DFT results

PBEsol gives BiAgTe (No. 12) (compare: mixture) a volume calculated with the PBEsol functional of 28.24 Å^3/atom and a PBEsol formation energy of -0.020 eV per atom.
r²SCAN gives NiFe (No. 227) a largest local moment of 2.95 μ_B, a magnetic polarization J of 1.89 T, an absolute DOS spin polarization at EF of 51 % and a min(E_non-FM) − EFM of 89 meV per magnetic atom. When Fe0.5Ni0.5 (alloy, Fm-3m) is measured, the ordered moment is 2.6 μB (for Fe, neutron diffraction and magnetometry). When NiFe (Fm-3m) is measured, the saturation magnetisation is 1.6 T (300 K, saturation flux density, quasi-static).
r²SCAN+rVV10 predicts that a (011) slab of Au3Hf (No. 59) has an E_vac − EF of 5.01 eV.
r²SCAN+rVV10 predicts that Sn2Cu17 (No. 166) has a volume of 12.9 Å^3/atom.